Calculated properties

formula; symmetry; case; functional; remark; result
Ni4Pd3Pt (100) surface; I4/mmm; 9.4-Å-thick slab; PET-OMat-S (machine-learned potential); -; surface energy 1.8 J m⁻²
NbPd12Sn3; P4/mmm; neutral Sn-on-Pd antisite (site 2 of 5), 32-atom cell, from the pure elements; hybrid DFT (HSE06); doubtful: it includes the strain energy of another functional's geometry; defect formation energy 2.2 eV
PtRhLa2P2 (11-20) surface; P-6m2; 8.3-Å-thick slab; DFT-PBEsol; -; density of states within about 0.2 eV of the Fermi energy 0.598 states/eV per atom
1T-vanadium diselenide; -; -; HSE06+D3(BJ); -; maximum site-projected spin moment 1.487 μB
Cu2Au5 (110) surface; C2/c; 8.9-Å-thick slab; hybrid DFT (HSE06); doubtful; density of states within about 0.2 eV of the Fermi energy 0.205 states/eV per atom
Ta4SrO11; P6_322; gold dopant on a tantalum site (site 1 of 2), on 1 of 8 sublattice sites; DFT (LDA); doubtful: it includes the strain energy of another functional's geometry; energy of substitution 11.6 eV
Zr2Hf2CN; Cmmm; -; PET-OMat-S (machine-learned potential); -; lowest ω_opt(Γ) (< 0 if imaginary) -71.88 cm^-1
Bi2HgSn2 (001) surface; P-1; 17.2-Å-thick slab; HSE12; -; density of states within about 0.2 eV of the Fermi energy 0.366 states/eV per atom
InAl2NP2; Imm2; -; r2SCAN+D4; -; effective mass of electrons 0.19 mₑ
Cu2NpGe2 (100) surface; I4/mmm; 4.0-Å-thick slab; hybrid DFT (HSE06); doubtful: it includes the strain energy of another functional's geometry; surface energy 1.2 J m⁻²
Ag3AuSn2S4Te2; P1; -; hybrid DFT (HSE06); -; calculated energy gap 1.6 eV
AlGaPd (100) surface; I4mm; 6.7-Å-thick slab; DFT-PBEsol; -; work function 4.7 eV
SrPtZn; P-6m2; -; hybrid DFT (HSE06); doubtful: it includes the strain energy of another functional's geometry; ΔH_f -0.7 eV atom⁻¹
Pd2PtHf; Cmcm; -; HSE12s; -; density of states within about 0.2 eV of the Fermi energy 0.238 states/eV per atom
GaCu2Ti; Fm-3m; platinum dopant on a copper site, on 1 of 16 sublattice sites; DFT-PBEsol; -; energy of substitution -1.2 eV
RuSrSi2; P2_1/m; -; PET-OMAD-S (machine-learned potential); -; ΔH_f -0.6 eV atom⁻¹
LaBr2; R3m; sheet, 4 layers; vdW-DF-C09; -; work function 4.2 eV
WLuSr2O6; C2/m; neutral strontium self-interstitial, 30-atom cell, μ_i = μ_i(pure element); hybrid DFT (HSE06); doubtful: it includes the strain energy of another functional's geometry; defect formation energy 5.0 eV
aluminum oxychloride; Pca2_1; two-dimensional (2D) nanosheet, 2-layer-thick film; HSE12s; -; "calculated smallest direct gap 5.915 eV; hole effective mass (harmonic mean over directions) 1.387 mₑ"
Co2Fe2Mo; P-1; -; DFT (r2SCAN); -; average volume per atom 12 Å³/atom
CaCoO; P42/mmc; -; hybrid DFT (HSE06); doubtful: the run may have ended in a false, metastable or unconverged electronic or spin state; calculated energy gap 0.0 eV
Pt3Cu2Al10; C2/m; neutral Al-on-Pt antisite (site 1 of 2), 45-atom cell; BLYP; -; density of states within about 0.4 eV of the Fermi energy 0.332 states/eV per atom
AgPb2ClBr4; C2/m; (100) surface, 11.9 Å film; PBEsol+D3(BJ); -; IP 6.4 eV
Co3Ta2Si (10-10) surface; P6_3/mmc; 4.2-Å-thick slab; r2SCAN+rVV10; -; work function 4.3 eV